Formula & Case & Functional & Remark & Result \\
\hline
single gas-phase pair of neutral Sr and Te atoms & lowest-energy state found, separate α and β spatial orbitals & scalar-relativistic r2SCAN & - & expectation value of S² at a separation of 0.3 Å 2.03; expectation value of S² at a separation of 0.35 Å 2.02; expectation value of S² at a separation of 0.4 Å 2.00; expectation value of S² at a separation of 0.45 Å 1.02; expectation value of S² at a separation of 0.5 Å 12.01; expectation value of S² at a separation of 0.6 Å 2.01 \\
dissociation of adsorbed AlH(CH$_3$)$_2$ into adsorbed Al(CH$_3$)$_2$ and H on CO-precovered Al/Ni-terminated NiAl(110) (8.5 CO/nm²) & supercell area of 0.94 nm² & harmonic transition-state theory on RPBE//rev-vdW-DF2 & any barrier to entering the layer is left out & base-10 logarithm of the reaction probability per incident gas molecule at 300 °C, if not blocked by the layer -13.2 \\
gaseous C6H5Cl⁻ & doublet, much stretched, anion of: chlorobenzene & ωB97X-D3(BJ) & the ion is at best metastable & d$_{min}$(C–Cl) 2.634 Å; shortest C-C distance 1.381 Å; d$_{min}$(C–H) 1.087 Å \\
a free-standing (101) film of 8 cation layers cut from polar orthorhombic (Pmn21) HfO2 & indexed on a 3.4 × 5.1 × 3.8 Å cell, bare, faces named by its polarization as cut & PBEsol on r2SCAN+rVV10 geometries & not checked against measurements; the film left that phase as it relaxed, and what it became depends on the search & surface excess energy per unit area relative to the parent crystal, averaged over both sides 1.643 J m⁻²; energy difference E − E$_m$ (m: bulk monoclinic P21/c phase) 450.2 meV per cation; difference in vacuum energy level, positively poled face minus negatively poled face 0.06 eV \\
one additional O atom incorporated in an amorphous Ru$_{50}$Ta$_{50}$ matrix & single cell, lowest-energy site, Ta neighbors at 2.04, 2.10, 2.11 and 2.13 Å & r2SCAN meta-GGA & a learned potential made the glass & lowest of the three O vibrational frequencies with host atoms fixed 387 cm^-1; second-highest of the three vibrational frequencies of O in the frozen host 419 cm^-1; oxygen vibrational wavenumber in the fixed host (highest of three modes) 496 cm^-1 \\
Sr-substituted polar orthorhombic ZrO$_2$ with Sr on 3.12% of cation sites and 1.56% of the O sites vacant to compensate it & (111) film, +2% biaxial strain, Zr$_{31}$SrO$_{63}$ SQS cell, homogeneous polarization switching via Pbcm with O crossing the cation planes & DFT-LDA & not checked against measurements & ferroelectric switching energy barrier 141.8 meV per formula unit; E$_{reversed}$ − E$_{initial}$ (dopants fixed in place) -0.2 meV per formula unit; spontaneous polarization P$_s$ (half the switched charge along c) 68.2 μC/cm² \\
the reaction CO2* → CO* + O* on Si-terminated CoSi2(111) & - & RPBE//rev-vdW-DF2 & not checked against measurements & ΔE$_{rxn}$ (species adsorbed separately) -0.35 eV \\
organosilicate glass (SiCOH) with one methyl group to three Si (modelled as Si30C10O55H30) & reaction Si-O + H2 → Si-H + H-O of one molecule with one Si-O bond, at one 1.61 Å bond picked as typical, with the attacked Si bonded to 4 O, and the leaving O to 2 Si at an angle of 142° to the bond & PBE0-D3(BJ) on r2SCAN+rVV10 geometries & barely checked against measurements; the glass is a bond-switching model; probably about 0.2 eV too low, to judge by coupled cluster on molecules & relative TS energy ΔE$_{TS}$ (w.r.t. the gas-phase reactant and guest-free glass) 2.54 eV; barrier to reaction from the molecule's energetically most favourable state beside the bond 2.66 eV \\
self-trapped holes (a peroxide at charge +2) in amorphous InGaZnO4 of low density (4.75 g/cm³) & charge +2, as a peroxide ion, with O bonded to Zn at 1.94 Å, In at 2.04 Å, and O bonded to Ga at 1.91 Å, In at 2.23 Å, In at 2.55 Å & r2SCAN meta-GGA & a learned potential made the glass; the holes would rather be in the valence band & d(O–O) 1.493 Å; wavenumber of the highest harmonic normal mode of the defect in a frozen host 852 cm^-1; average partial charge of that oxygen from Bader analysis -0.70 e \\
the gas-phase dissociative ionization e⁻ + CHFBrI → CHFI⁺ + Br + 2 e⁻ & - & CCSD(T)//ωB97X-D3(BJ) & - & 0 K thermochemical threshold energy 10.78 eV \\
perovskite-type SrSnO$_3$ & (110) thin film at a biaxial misfit strain of +2%, Pnma symmetry & DD-PBE0 on r2SCAN+rVV10 geometries & not checked against measurements & calculated bandgap energy 3.8 eV \\
polar Pca2₁ orthorhombic ZrO$_2$ & epitaxially strained to the (111) plane of the polar phase at -1% biaxial strain, in its own lowest-energy orientation & HSE06 on r2SCAN+rVV10 geometries & not checked against measurements & relative energy with respect to the ferroelectric Pca2_1 film 0.0 meV per formula unit \\
In-Ga-Zn oxide (amorphous, 1:2:1 metal atomic ratio) & H atom (neighbours Ga at 1.64 Å (which has 3 O), Ga at 1.83 Å (4 O); nearest O at 2.60 and 2.64 Å) at an O vacancy holding one H (charge 0; as H on metal; the missing O was bonded to 1 In and 2 Ga; nearest metals Ga at 1.9 Å, Ga at 1.9 Å, Zn at 3.0 Å, Ga at 3.1 Å and Ga at 3.2 Å) & r2SCAN meta-GGA & a learned potential made the glass; this form is never the stable one in HSE06 & local s spin magnetization inside the PAW sphere 0.002 electrons \\
reaction Cu(acac)2* → Cu(acac)* + acac* on Al-terminated θ-CuAl2(001) & acac: acetylacetonate & rev-vdW-DF2 & the saddle has no imaginary mode on a rigid slab; the surface itself rearranges; it probably has a faster way to split & Cu–O distance in the transition state, breaking bond 2.38 Å; net Bader charge on the adsorbate in the activated complex -3.60 e; change in forward activation energy on including zero-point energy 0.00 eV \\
C diffusion in bulk fcc Ag & - & r2SCAN meta-GGA & this method missed its lab check & migration barrier of the interstitial C 0.85 eV \\
uncoated TiN(100) substrate & ordered monolayer of the phosphonic acid C6H7O3P (R-PO(OH)2 → RPO3H* + ½ H2, R = phenyl), Γ = 3.2 molecules nm⁻², 2/cell & rev-vdW-DF2 & - & average number of bonds between adsorbate and surface, N$_b$ 2 per molecule; mean d(O_mol–Ti_surf) 2.09 Å \\